First-principles data

PBEsol on HSE06 geometries gives C on P's site next to a vacancy of P in zinc-blende InP [F-43m] (charge +1, spin 1/2, about Cs symmetry, nucleus: P with 4 In at 2.54 to 2.59 Å, 2.54 Å from the atom with the most spin, mean of 2 alike) (remark: this charge is never the stable one) a N↑ − N↓ in the atom's Voronoi cell of 0.028 electrons.